an O vacancy with added Cl near the interface of amorphous HfO2 on amorphous SiO2, 5.5 Å into the amorphous HfO2 from interface 1
functional: r²SCAN
remark: one site in one model; the glass itself may hold the carrier; includes a wider rearrangement of the stack; its depth differs with its charge; the same calculation in HSE06 missed its lab check
0/-1 trap level above the valence band edge of amorphous HfO2: 4.29 eV

V_O with added N near the a-HfO2/a-Al2O3 interface, 0.1 Å from interface 1 on the amorphous Al2O3 side
functional: r²SCAN
remark: one site in one model; the glass itself may hold the carrier; the defect moves or rebonds away from this site; includes a wider rearrangement of the stack; an unsure charge correction; its depth differs with its charge; the same calculation in HSE06 missed its lab check
+4/+2 trap level above the valence band edge of amorphous HfO2: 0.59 eV